DFT results

In experiments on unstrained Ga0.5In0.5P (CuPt-ordered, R3m), the band gap is 1.85 eV (298 K, ordered alloy, smallest gap observed). HSE06@PBE predicts that CuPt-type InGaP2 ((10-10)-plane biaxial strain: -3.6%, cell clamped out of plane) has a calculated minimum direct band gap of 1.456 eV.

rev-vdW-DF2 predicts that WSSe [P3m1] has a crystal density of 8.505 g/cm³, an average nearest-neighbor distance ⟨dNN⟩ of 2.473 Å, a unit cell dimension a of 3.238 Å, a cell length c of 6.341 Å and a W-site bond length averaged over the 6 nearest neighbours of 2.497 Å.

PET-OMat-S (machine-learned potential) gives TiVMoN3 [P3m1] (at 4 GPa) a volume of 9.4 Å³/atom.

PET-OMat-S+D3(BJ) (machine-learned potential) predicts that Hf3Si3N8 [R3] has a C44 of 83.80 GPa.